{"compound": "GeMg2O6Zr", "space_group": "R3, no. 146", "method": "mBJ", "remark": "doubtful", "hole effective mass mh* harmonically averaged over directions [mₑ]": 2.086}
{"compound": "CdZnSi2O6", "space_group": "R3", "system": "+1% uniaxial strain along [1-100]", "method": "GGA-PBE", "remark": "doubtful", "hole effective mass mh* harmonically averaged over directions [mₑ]": 2.148}
{"compound": "ordered Hf0.5Zr0.5Se2", "space_group": "P21/m, no. 11", "system": "-3% uniaxial strain along [100]", "method": "GLLB-SC", "remark": "doubtful", "hole effective mass mh* harmonically averaged over directions [mₑ]": 0.357}
{"compound": "cubic K2SnBr6", "space_group": "Fm-3m", "system": "on the lattice of K2SeBr6", "method": "GLLB-SC", "remark": "doubtful", "hole effective mass mh* harmonically averaged over directions [mₑ]": 1.161}
{"compound": "Ba2H3NO6", "space_group": "P-62m, no. 189", "system": "+2% uniaxial strain along [0001]", "method": "r²SCAN", "hole effective mass mh* harmonically averaged over directions [mₑ]": 1.459, "energy relative to the unstrained structure [meV atom⁻¹]": 0.987, "σ (uniaxial, tension positive) [GPa]": 1.533}
{"compound": "yttrium niobate", "space_group": "P-4m2, no. 115", "method": "GGA-PBEsol", "remark": "doubtful", "hole effective mass mh* harmonically averaged over directions [mₑ]": 1.369}
{"compound": "HfO8Ti2Zr", "space_group": "Cm, no. 8", "method": "GGA-PBEsol", "remark": "doubtful", "hole effective mass mh* harmonically averaged over directions [mₑ]": 4.501}
{"compound": "Hf2O8TiZr", "space_group": "Cm, no. 8", "method": "GGA-PBEsol", "hole effective mass mh* harmonically averaged over directions [mₑ]": 2.822}
{"compound": "Cd3STe5Zn3", "space_group": "Cm, no. 8", "system": "-1.5% biaxial strain in the (001) plane, other dimensions held", "method": "GGA-PBEsol", "hole effective mass mh* harmonically averaged over directions [mₑ]": 0.194, "average in-plane stress (tensile positive) [GPa]": -1.769}
{"compound": "alpha-germanium nitride", "method": "GGA-PBEsol", "remark": "doubtful", "hole effective mass mh* harmonically averaged over directions [mₑ]": 1.357}
{"compound": "As2S3Sb2Te3", "space_group": "Cm, no. 8", "method": "LDA", "remark": "doubtful: the gap is so narrow that the bands may be inverted", "hole effective mass mh* harmonically averaged over directions [mₑ]": 0.501}
{"compound": "O6Sr2TiZr", "space_group": "P4/mmm, no. 123", "method": "GGA-PBEsol", "remark": "doubtful", "hole effective mass mh* harmonically averaged over directions [mₑ]": 1.255}